Crystal  System  Method  Remark  Insertion energy of the intact molecule from the gas phase to a site beside the bond in the empty glass [eV]
amorphous Si$_2$N$_2$O network  reaction Si-N + HCl → Si-Cl + H-N of one molecule with one Si-N bond, for one typical Si–N bond of length 1.76 Å, Si bound to 1 O and 3 N, departing N bound to 3 Si, Si–N–Si angles of 134° and 139° to this bond  rev-vdW-DF2 on r²SCAN+rVV10 geometries  not checked against measurements; a learned potential made the glass  2.29
amorphous LaAlO3  reaction La-O + CH3OH → La-OCH3 + H-O of one molecule with one La-O bond, at one 2.33 Å bond picked as typical, with the attacked La bonded to 7 O, and the leaving O to 1 Al and 2 La at angles of 98° and 131° to the bond  r²SCAN+rVV10  not checked against measurements; a learned potential made the glass; other bonds change too; the search is unsure in glasses with a metal; includes a lasting rearrangement of the glass  0.88